{"compound": "bare Si(100) slab with p(2×2) dimer buckling", "system": "N atom (bonded to 2 C and Hf) of intact adsorbed HfCp(NMe2)3, at a coverage of 0.85/nm²", "method": "r2SCAN ΔSCF on r2SCAN+rVV10 geometries", "remark": "not checked against measurements; partly dissociated, with a bond stretched by over 18%", "XPS N 1s chemical shift referenced to N bonded to 2 C and one Hf in gaseous tris(dimethylamido)cyclopentadienylhafnium [eV]": 0.34, "initial-state contribution to ΔEB(N 1s), referenced to the N site with one Hf and 2 C neighbors in Hf(C5H5)(NMe2)3(g) [eV]": 1.99, "N 1s binding energy shift due to final-state effects (reference: N attached to 2 C and one Hf in an isolated CpHf(NMe2)3 molecule) [eV]": -1.65}
{"compound": "dissociation of adsorbed CH3CH2CH2 into adsorbed CH3CHCH2 and H on the Al/Co-terminated CoAl(110) surface", "method": "rev-vdW-DF2", "remark": "this method missed its lab check", "activation energy from the adsorbed reactant [eV]": 0.10}
{"compound": "the reaction Ru(C2H5)Cp(CO)2* → Ru(CH3CH)Cp(CO)2* + H* on Ru(0001)", "method": "optB88-vdW//rev-vdW-DF2", "remark": "this method puts whole depositions too far uphill", "ΔE of reaction with adsorbates at infinite separation [eV]": -0.48}
{"compound": "hydrogenated amorphous silicon carbonitride (SiCN:H) with 21% H (modelled as Si46N32C26H28)", "system": "reaction Si-C + H2O → Si-OH + H-C of one molecule with one Si-C bond, at one 1.92 Å bond picked for a low transition state, with the attacked Si bonded to 1 H, 1 N and 2 C, and the leaving C to 1 H and 3 Si at angles of 97°, 112° and 133° to the bond, with the molecule beside it, before it reacts", "method": "r2SCAN+rVV10", "remark": "the glass is a bond-switching model", "Si(attacked)–C(leaving) distance [Å]": 1.94, "distance between the attacked Si and the O of the molecule [Å]": 1.98, "distance between the O of the molecule and the transferred H [Å]": 0.98, "C···H distance (leaving atom to transferred atom) [Å]": 2.98}
{"compound": "tetragonal (P42/nmc) HfO2 with Sc on 6.25% of the cation sites and compensating vacancies on 1.56% of the O sites", "system": "clamped to the polar phase's (001) plane at -1% biaxial strain, in its own lowest orientation, one quasi-random Hf30Sc2O63 cell", "method": "r2SCAN+rVV10", "⟨Z*⟩ of Sc [e]": 3.95, "⟨Z*⟩ of Hf [e]": 5.26, "⟨Z*⟩ of O [e]": -2.63}
{"compound": "amorphous Al2O3 with 7.2 OH per nm²", "system": "reaction O-[C3H7Cl2Si]* + MoO2Cl2 → O-MoOCl2(O[C3H7Cl2Si])* at a full inhibitor layer of trichloro(propyl)silane (bound by Si(nPr)Cl3 + H* → SiC3H7Cl2* + HCl; 2.7 per nm²), 1.11 nm² cell", "method": "optB88-vdW//r2SCAN+rVV10", "remark": "not checked against measurements; one patch of a glass that a learned potential made; the slab has a lower form", "reaction energy to the adsorbed products, relative to the separated reactants [eV]": -1.05}
{"compound": "gaseous FeI2(CO)3", "system": "name: tricarbonyldiiodoiron", "method": "binary-encounter-Bethe (BEB) theory on Hartree-Fock orbitals with an ωB97M-V threshold", "remark": "not checked against measurements; Hartree-Fock's electronic state may differ from DFT's; a ground state's spin is unsure", "electron collisional ionisation rate coefficient in a Maxwellian plasma with kT_e = 2 eV [m³/s]": 1.2e-15, "electron collisional ionisation rate coefficient in a Maxwellian plasma with kT_e = 3 eV [m³/s]": 7.4e-15, "electron collisional ionisation rate coefficient in a Maxwellian plasma with kT_e = 5 eV [m³/s]": 3.8e-14, "electron collisional ionisation rate coefficient in a Maxwellian plasma with kT_e = 10 eV [m³/s]": 1.6e-13}
{"compound": "reaction HF* → F* + H* on Ni/Si-terminated NiSi(010) (axes b < a < c)", "method": "harmonic transition-state theory on r2SCAN+rVV10//rev-vdW-DF2", "remark": "the same calculation in rev-vdW-DF2 missed its lab check on barriers; the saddle is mainly another motion than the bond's breaking", "log10(kf/s⁻¹) at 200 °C": 11.3, "log10(kf/s⁻¹) at 300 °C": 11.4, "log10(kf/s⁻¹) at 400 °C": 11.5, "log10 of the reverse rate coefficient in s⁻¹ per surface site at 300 °C, for unit coverages of the reacting species": -5.8, "log10 of the reaction probability per incident gas molecule at 300 °C": -0.3}
{"compound": "HF2⁻-induced splitting of the Si–N bond of the water-solvated silicon nitride cluster Si(NH2)3-NHSi(NH2)3", "system": "associative attack at 1 molar etchant, with 3 more water molecules included explicitly", "method": "PBE0-D3(BJ)/SMD//B3LYP-D4", "remark": "this method missed its lab check; in ωB97M-V/SMD it lies below a neighboring minimum, so is no barrier from that side", "relative Gibbs energy of TS2 (hydrogen transfer, 25 °C, separated reactants as zero) [kJ/mol]": 17.8}
{"compound": "polar orthorhombic (Pca21) ZrO2 with Te on 12.5% of the cation sites", "system": "stress-free boundary conditions, one quasirandom Zr28Te4O64 simulation cell, whole-cell polarization switching that swaps polar and spacer layers", "method": "r2SCAN+rVV10", "remark": "this method missed its lab check; real films switch at far lower fields", "intrinsic coercive field from the maximum slope of the switching path, forward [MV/cm]": 24.9, "intrinsic coercive field for backward switching, from the steepest slope of the energy path [MV/cm]": 21.8}
{"compound": "ordered inverse spinel dizinc stannate", "space_group": "No. 91", "system": "Mg(i)", "method": "HSE06", "remark": "the guest may have taken a host atom's site", "nearest-neighbour distance dNN of Mg (neighbour: O), charge +2 [Å]": 2.04}
{"compound": "TiAl3", "space_group": "I4/mmm", "system": "Cu on Al's site, the lowest of the inequivalent sites, rich limits set by the pure elements or spontaneous vacancies, ignoring other compounds", "method": "optB86b-vdW on r2SCAN geometries", "remark": "not checked against measurements", "E_sol(Cu), Ti-rich, μ_Cu = E_bulk(Cu) [eV]": 0.18, "E_sol(Cu), Al-rich, μ_Cu = E_bulk(Cu) [eV]": 0.72}
{"compound": "the reaction Ni(Cp)* + O* → Ni(cyclo[CCHCHCHCH])* + OH* on Ni(111)", "method": "rev-vdW-DF2", "C-H bond length in the transition state (breaking bond) [Å]": 1.54, "H-O bond length in the transition state (forming bond) [Å]": 1.16, "TS imaginary mode frequency with a frozen slab (absolute value) [cm⁻¹]": 1231, "q_Bader(ads) at the TS [e]": -0.71, "ZPVE correction to the forward barrier height [eV]": -0.19}
{"compound": "amorphous HfO2 with 6.7 OH per nm²", "system": "C atom (bonded to 2 C and N) of intact adsorbed aniline, coverage 0.84 per nm²", "method": "r2SCAN ΔSCF on r2SCAN+rVV10 geometries", "remark": "its lab check passed, but had no case like this; one small patch, and a learned potential made the glass", "carbon 1s ionisation energy referred to the adsorbate-free surface's vacuum level after calibration against a single measured line [eV]": 290.55}
{"compound": "gaseous Pb(OH)⁺", "system": "singlet, cation of: hydroxolead", "method": "ωB97X-D3(BJ)", "harmonic vibrational wavenumber (mode 1 of 3, in increasing order) [cm⁻¹]": 284, "harmonic vibrational wavenumber (mode 2 of 3, in increasing order) [cm⁻¹]": 686, "harmonic vibrational wavenumber (mode 3 of 3, in increasing order) [cm⁻¹]": 3886}
{"compound": "the reaction Mo(NH3)(OH)* → Mo(H2O)(NH2)* on Mo/N-terminated β-Mo2N(001)", "method": "optB88-vdW//rev-vdW-DF2", "remark": "the same calculation in rev-vdW-DF2 missed its lab check; only an estimate, as no saddle converged; further bonds break past the saddle", "activation energy from the adsorbed reactant [eV]": 1.25}
{"compound": "formation of the [Rh(OH)4(H2O)2]⁻ anion by H⁺ release from aqueous [Rh(OH)3(H2O)3]", "method": "ωB97M-V/SMD//B3LYP-D4 with 12 explicit outer waters plus a DLPNO-CCSD(T) correction found without them", "remark": "the same calculation in ωB97M-V/SMD missed its lab check; the method's mean absolute error on like measurements is 1.9 log units", "acid ionization constant (pK_a) at 25 °C": 10.2}
{"compound": "amorphous indium gallium zinc oxide with an atomic ratio of In:Ga:Zn = 5:1:3", "system": "Zn atom (bonded to 4 O; 3.75 Å from the defect) at an O vacancy (charge 0; the missing O was bonded to 2 In and 1 Zn; nearest metals In at 1.4 Å, In at 2.1 Å, Zn at 2.2 Å, In at 3.2 Å and Zn at 3.3 Å)", "method": "r2SCAN", "remark": "not checked against measurements; a learned potential made the glass; with the core hole its sign may differ", "initial-state Zn 1s core-level shift (CLS) from the mean Zn binding energy in the defect-free film [eV]": -0.29, "change in the atom's initial-state Zn 1s binding energy on introducing the defect [eV]": 0.04}
{"compound": "atomic Br adsorbed on Si/Ti-terminated C54-TiSi2(131) (axes a < b < c)", "method": "RPBE//rev-vdW-DF2", "remark": "the same calculation in rev-vdW-DF2 missed its lab check on binding energies", "harmonic Gibbs free energy of adsorption at 10 Pa and 200 °C [eV]": -2.34, "harmonic Gibbs free energy of adsorption at 10 Pa and 300 °C [eV]": -2.14, "harmonic Gibbs free energy of adsorption at 10 Pa and 400 °C [eV]": -1.94}
{"compound": "isolated system of one neutral beryllium atom and one neutral krypton atom", "system": "lowest state found, head-on (180° c.m. scattering), c.m. energies", "method": "scalar-relativistic Hartree-Fock", "remark": "not checked against measurements", "turning-point distance for a collision energy of 1 eV [Å]": 2.434, "turning-point distance for a collision energy of 3 eV [Å]": 1.831, "turning-point distance for a collision energy of 10 eV [Å]": 1.398, "turning-point distance for a collision energy of 30 eV [Å]": 1.097, "turning-point distance for a collision energy of 100 eV [Å]": 0.777, "turning-point distance for a collision energy of 300 eV [Å]": 0.533}
{"compound": "isolated system of one neutral sodium atom and one neutral tungsten atom", "system": "lowest-energy electronic solution found, vs. two non-interacting atoms", "method": "scalar-relativistic Hartree-Fock", "remark": "not checked against measurements", "V(r = 0.6 Å) [eV]": 647.5, "V(r = 0.7 Å) [eV]": 372.0, "V(r = 0.8 Å) [eV]": 228.0}
{"compound": "zinc blende gallium monophosphide", "space_group": "No. 216", "system": "Zn(Ga), net charge -1 per defect, number density 1 x 10^20/cm^3, scattering by free charge carriers excluded", "method": "PBEsol (partly with r2SCAN force constants) + T-matrix and Boltzmann transport", "remark": "the same calculation in r2SCAN missed its lab check on dopants that give free carriers; the defect's scattering is probably a little low", "kL (T = 200 K) [W/(m·K)]": 140, "kL (T = 400 K) [W/(m·K)]": 60.3, "kL (T = 600 K) [W/(m·K)]": 36.0}
{"compound": "isolated system of one neutral aluminum atom and one neutral hafnium atom", "system": "lowest-lying state found, taken as positive with the positive pole at Hf", "method": "scalar-relativistic r2SCAN", "electric dipole moment at an internuclear distance of 0.6 Å [D]": 3.59, "electric dipole moment at an internuclear distance of 0.7 Å [D]": 3.04, "electric dipole moment at an internuclear distance of 0.8 Å [D]": 3.10, "electric dipole moment at an internuclear distance of 0.9 Å [D]": 3.13, "electric dipole moment at an internuclear distance of 1 Å [D]": 1.83, "electric dipole moment at an internuclear distance of 1.1 Å [D]": 1.96}
{"compound": "amorphous form of InGaZnO4", "system": "O atom (bonded to 1 Ga and 3 Zn; 2.71 Å from the defect) at an O vacancy holding one H (charge +1; as H on metal; the missing O was bonded to 2 In and 2 Zn; nearest metals In at 2.0 Å, Zn at 2.2 Å, Zn at 2.2 Å, In at 2.6 Å and Zn at 3.2 Å)", "method": "r2SCAN", "remark": "not checked against measurements; a learned potential made the glass; without the cell's charged background, about 0.2 eV higher per unit of positive charge; with the core hole its sign may differ", "initial-state O 1s core-level shift (CLS) from the mean O binding energy in the defect-free film [eV]": 0.79, "change in the atom's initial-state O 1s binding energy on introducing the defect [eV]": 0.19}